Calculated properties

- Ti2Ir2Co2CdGa (P-4m2): rVV10 ΔEf -0.43 eV/atom
- Sb₂B₃N₅ (I-4m2, tetragonal): MACE-MPA-0 (machine-learned potential) ΔEf -0.06 eV/atom
- anticotunnite lithium oxide, +1.5% uniaxial strain along [001], other dimensions held: r²SCAN-L (remark: doubtful: the differences between the cells may be largely numerical noise or rounding) electron band mass 0.80 m_0
- C₄H₉NO₄Se (Pc, monoclinic), at 3 GPa: r²SCAN+D3(BJ) electron band mass 2.02 m_0
- Y4SiGeTe2 (Imma), Imma order with 62% unlike pairs: HSE06 hybrid DFT theoretical band-gap energy 0.00 eV
- Co₆Sn₅Al (Cmmm, orthorhombic): DFT (PBEsol) (remark: without LO-TO splitting) top zone-centre optical mode 267 1/cm
- Pt4CoAl5 (P4/mmm): DFT (PBEsol) magnetic moment 0.07 μB per atom
- Ta₃ZnN (Cmcm, orthorhombic): DFT (PBEsol) mean density of states in a window of roughly ±0.2 eV centred on EF 0.404 states/eV per atom, GH 102.7 GPa, Hill Young's modulus EH 269.8 GPa, Poisson's ratio from the Hill-averaged bulk and shear moduli 0.314, aggregate compressional wave velocity VP 5.058 km s⁻¹, transverse acoustic velocity vT in polycrystalline form 2.634 km s⁻¹
- Au₂AgCu₂Ga₂ (C2/m, monoclinic): PET-OMAD-S (machine-learned potential) average volume per atom 14.8 Å^3/atom
- MgCd₂SnO₄ (Imm2, orthorhombic): mBEEF theoretical band-gap energy 0.23 eV
- Pt7Ge2Si2 (P3m1), on the lattice of Ir7Ge2Si2: r²SCAN+rVV10 mean density of states in a window of roughly ±0.4 eV centred on EF 0.311 states/eV per atom
- Cd₃SnSe₂Te₂ (P4mm, tetragonal): PET-OMat-S (machine-learned potential) (remark: doubtful: it relaxed to a cell whose proportions differ from the given one's by over 8%; without LO-TO splitting) top zone-centre optical mode 165 1/cm
- Ba2CdP2 (Cmc21): DFT (PBEsol) theoretical band-gap energy 0.71 eV
- Ti₂Ta₂Cr₂C₃ (C2/m, monoclinic): r2SCAN meta-GGA average of the 3 shortest interatomic distances from the Cr site 2.017 angstrom
- Ba₄PtLi (C2/m, monoclinic): BEEF-vdW ΔEf -0.28 eV/atom
- K₃BiAs₆Se₁₂ (P-3, trigonal): HSE06 hybrid DFT average volume per atom 30.9 Å^3/atom
- C5H13Cl3N2Mg (P21): DFT-LDA theoretical Eg^dir 5.328 eV
- Fe3Ru4Si (I4/mmm): HSE06 hybrid DFT average volume per atom 12.9 Å^3/atom
- RbIn₂TiCl₆ (R3, rhombohedral), +0.75% biaxial strain in the (0001) plane: MS-B86bl magnetic moment 0.10 μB per atom
- La₄Ni₄Ge₂AsP (Imm2, orthorhombic), +2.4% uniaxial strain along [010]: DFT (PBEsol) mean density of states in a window of roughly ±0.4 eV centred on EF 0.735 states/eV per atom, energy relative to the unstrained structure 3.343 meV per atom, uniaxial stress σ (positive in tension) 2.449 GPa
- CaSrTi₂O₆ (I-42m, tetragonal), at 4 GPa: HSE06 hybrid DFT theoretical band-gap energy 3.73 eV
- Cu₇In (Fm-3m, cubic): r²SCAN-L theoretical band-gap energy 0.00 eV
- K₂AlH₅ (P4/mmm, tetragonal): DFT-LDA C33 76.39 GPa, C44 20.91 GPa, Poisson's ratio from the Hill-averaged bulk and shear moduli 0.206, aggregate compressional wave velocity VP 5.527 km s⁻¹, transverse acoustic velocity vT in polycrystalline form 3.364 km s⁻¹, Debye temperature derived from elastic moduli 457.0 K
- Na₄SeO₅ (I4, tetragonal): HSE06 hybrid DFT theoretical density 3.349 g/cm3, average nearest-neighbor distance 1.957 angstrom, cell length a 7.131 angstrom, unit-cell parameter c 4.895 angstrom, average of the 5 shortest interatomic distances from the Se site 1.750 angstrom
- Hf₄CoNi₃Ge₄ (I-42m, tetragonal), +1% biaxial strain in the (001) plane: PET-OMat-S (machine-learned potential) average volume per atom 15.8 Å^3/atom
- CuFeBr₂I₂ (P1, triclinic), +1% biaxial strain in the (001) plane: MACE-MPA-0 (machine-learned potential) energy relative to the unstrained structure 0.140 meV per atom, average in-plane normal stress (+ tensile, − compressive) 0.062 GPa
- BAl₆N₆Sb (R3m, rhombohedral): DFT (PBEsol) mean density of states in a window of roughly ±0.4 eV centred on EF 0.069 states/eV per atom
- C₁₈H₁₀F₃NO₆S₄ (P-1, triclinic), at 3 GPa: r²SCAN+D3(BJ) theoretical Eg^dir 1.074 eV
- Cs2CdZnF6 (Fm-3m): MN12-SX theoretical Eg^dir 5.711 eV
- CrPt2Cd (P4/mmm), -2.4% uniaxial strain along [110]: r2SCAN meta-GGA cell length a 2.825 angstrom, unit-cell parameter c 7.809 angstrom, theoretical density 14.79 g/cm3, average nearest-neighbor distance 2.696 angstrom, shortest center-to-vertex distance in the Pt coordination polyhedron 2.654 angstrom, largest Pt–ligand distance in the first coordination shell 2.936 angstrom
- CFC-13 (Cmc2₁, orthorhombic): HSE06+D3 theoretical Eg^dir 8.694 eV
- MnCo3Ni2 (Amm2): HISS magnetic moment 1.81 μB per atom